monoclinic HfO2 (space group P21/c), Ba on Hf's site, charge -2, atom: Hf with 7 O at 2.01 to 2.36 Å, 3.4 Å from the defect by HSE06 ΔSCF on r²SCAN geometries (remark: such values missed their lab check, which had only other elements; the frozen core may make Hf's shifts 10 to 20% too large) -> Hf 4f core-electron binding energy shift (ΔCEBE) relative to the pristine lattice -0.64 eV
a-HfO₂-coated a-SiO₂ (model structure 2), Hf atom (bonded to 6 O at 1.97 to 2.15 Å; 4.0 Å into the amorphous HfO2 from the interface) in a stack by HSE06 ΔSCF (remark: atoms' shifts narrowly missed their lab check; one small model of the interface; the frozen core made Hf's shifts 21% too large in test molecules) -> Hf 4f binding energy shift relative to the average inside the amorphous HfO₂ -0.34 eV